{"compound": "AgY5", "space_group": "P4/mmm", "method": "PET-MAD-S 1.6 (machine-learned potential)", "volume [Å^3/atom]": 30.2}
{"compound": "Sc2TiB6", "space_group": "P6/mmm", "system": "(10-10) surface, 4.6 Å film", "method": "r²SCAN", "electronic DOS in a window of about ±0.2 eV centered on the Fermi energy [states/eV per atom]": 0.343}
{"compound": "Ag2Br2ClCs", "space_group": "Ama2", "method": "r²SCAN", "mean separation ⟨d⟩ between chlorine and its 2 closest neighbors [Å]": 2.532}
{"compound": "Cd5MgS2Te4", "space_group": "Cm", "system": "neutral Mg self-interstitial (Mg_i), 24-atom cell, μ_i = μ_i(pure element)", "method": "rev-vdW-DF2", "remark": "doubtful: it includes the strain energy of another functional's geometry", "E_form [eV]": 0.75}
{"compound": "BaLaTe2", "space_group": "R-3m", "method": "r²SCAN", "volume [Å^3/atom]": 38.3}
{"compound": "Pu2Rh9Ta (0001)", "space_group": "P-3m1", "system": "13.6-Å-thick slab", "method": "GGA-PBEsol", "electronic DOS in a window of about ±0.2 eV centered on the Fermi energy [states/eV per atom]": 2.893}
{"compound": "As5In6Sb", "space_group": "P-1", "system": "Ge-for-As substitution (GeAs) (site 2 of 3), 1-in-10 replacement", "method": "HSE", "electronic DOS in a window of about ±0.4 eV centered on the Fermi energy [states/eV per atom]": 0.425}
{"compound": "Ba2LaO6Ru", "space_group": "R-3", "system": "Pt-for-Ru substitution (PtRu), 1-in-4 replacement", "method": "MACE-MPA-0 (machine-learned potential)", "remark": "not the ground state", "energy of substitution [eV]": 1.40}
{"compound": "K2CrOF5", "space_group": "Cmcm", "system": "S substituting for F (site 2 of 3), 5% S", "method": "DFT-LDA", "net spin magnetization integrated over the cell [μ_B]": 5, "maximum site-projected spin moment [μ_B]": 2.570}
{"compound": "Ba4CaO6Sr", "space_group": "C2/m", "method": "HSE", "theoretical band gap E_g [eV]": 3.51}
{"compound": "Cl3TlZn", "space_group": "Cc", "system": "neutral missing Cl atom (VCl) (site 3 of 3), 30-atom cell, μ_i = μ_i(pure element)", "method": "HSE", "E_form [eV]": 3.70}
{"compound": "ordered PbS0.8Te0.2", "space_group": "Immm", "system": "neutral missing S atom (VS) (site 2 of 2), 30-atom cell, μ_i = μ_i(pure element)", "method": "r²SCAN+rVV10", "E_form [eV]": 2.65}
{"compound": "wolframite-type scandium tantalate", "system": "Ce-for-Sc substitution (CeSc), 1-in-4 replacement", "method": "GGA-PBEsol", "energy of substitution [eV]": 1.20}
{"compound": "ordered GeS0.5Te0.5", "space_group": "P21/m", "method": "r²SCAN", "E_form [eV atom⁻¹]": -0.09}
{"compound": "Ga2NTi6", "space_group": "P4/mmm", "system": "neutral missing N atom (VN), 36 atoms/cell", "method": "r²SCAN", "mean radial displacement of the defect's first coordination shell (positive outward) [Å]": -0.056, "largest displacement magnitude among host-lattice atoms [Å]": 0.060}
{"compound": "Ba2YbB2O6Cl", "space_group": "P21/m", "system": "neutral B vacancy (site 1 of 2), 48-atom cell, from the pure elements", "method": "SevenNet-l3i5 (machine-learned potential)", "E_form [eV]": 7.91}
{"compound": "Ag2CdS3SeSn", "space_group": "Cm", "system": "Cl-for-S substitution (ClS) (site 1 of 2), 8.33% Cl substitution", "method": "r²SCAN", "lattice parameter a [Å]": 8.313, "unit-cell parameter b [Å]": 8.114, "c [Å]": 7.406, "⟨d⟩ from the doped site to its 4 NNs [Å]": 2.776, "relative variation of the volume per atom [%]": 1.203}
{"compound": "NiO6RaSrW", "space_group": "F-43m", "system": "S-for-O substitution (SO), 1-in-24 replacement", "method": "HSE", "remark": "not the ground state; doubtful: it includes the strain energy of another functional's geometry", "energy of substitution [eV]": 3.68}
{"compound": "CuTiGe", "space_group": "I4/mmm", "system": "(001) surface, 13.0 Å film", "method": "HSE", "remark": "doubtful: it includes the strain energy of another functional's geometry", "E_surf [J m-2]": 1.63}
{"compound": "C5HfNb2Ta2", "space_group": "C2/m", "system": "neutral antisite Hf on the Ta sublattice (HfTa), 30-atom cell, μ_i = μ_i(pure element)", "method": "PET-OMat-S (machine-learned potential)", "E_form [eV]": -0.83}
{"compound": "BaO8SrW2 (100)", "space_group": "I-4m2", "system": "11.8-Å-thick slab", "method": "HISS+SOC", "remark": "doubtful: it includes the strain energy of another functional's geometry", "E_surf [J m-2]": 0.29}
{"compound": "ordered Si0.125Ge0.875", "space_group": "Amm2", "method": "PET-MAD-S 1.6 (machine-learned potential)", "volume [Å^3/atom]": 23.9}
{"compound": "CrRh5", "space_group": "Cmmm", "method": "r²SCAN+rVV10", "remark": "doubtful: it includes the strain energy of another functional's geometry", "E_form [eV atom⁻¹]": -0.10}
{"compound": "BaBi2B2O7", "space_group": "R32", "method": "HSE", "theoretical band gap E_g [eV]": 3.73}
{"compound": "BrIS2Sc2", "space_group": "Pmm2", "system": "Te-for-Br substitution (TeBr), 1-in-4 replacement", "method": "r²SCAN+D3(BJ)", "lattice parameter a [Å]": 3.848, "unit-cell parameter b [Å]": 5.078, "c [Å]": 8.477, "⟨d⟩ from the doped site to its 2 NNs [Å]": 2.907, "relative variation of the volume per atom [%]": 0.674}
{"compound": "C2Hf2NZr", "space_group": "P3m1", "system": "Nb-for-Hf substitution (NbHf) (next to 3 C and 3 N), 1-in-8 replacement", "method": "MACE-MPA-0 (machine-learned potential)", "energy of substitution [eV]": 1.36}
{"compound": "MgPd4Pt4 (110)", "space_group": "I4/mmm", "system": "11.8-Å-thick slab", "method": "DFT-LDA", "workfunction [eV]": 5.65}
{"compound": "MnAg2Au6Cu2", "space_group": "C2/m", "method": "DFT-LDA", "remark": "doubtful: it includes the strain energy of another functional's geometry", "E_form [eV atom⁻¹]": 0.04}
{"compound": "BaCu2O8Sr", "space_group": "P1", "method": "HSE", "mean separation ⟨d⟩ between strontium and its 6 closest neighbors [Å]": 2.592}
{"compound": "RuRh4", "space_group": "C2/m", "method": "optB88-vdW", "electronic DOS in a window of about ±0.4 eV centered on the Fermi energy [states/eV per atom]": 1.246}
{"compound": "AuLi7N2", "space_group": "Cmmm", "method": "HSE", "theoretical largest energy gap near the Fermi level [eV]": 0.364, "theoretical gap between the highest occupied and lowest unoccupied levels [eV]": 0.364}
{"compound": "Al3Cu7Ru2", "space_group": "P3m1", "method": "BEEF-vdW", "elastic stiffness constant C33 [GPa]": 261.7, "elastic stiffness constant C44 [GPa]": 27.30, "VRH Poisson's ratio": 0.375}